Simulation summary

TaAl2W6Ti3 (space group Imm2) / r²SCAN / mean Al–neighbor distance (14 nearest neighbors): 2.936 angstrom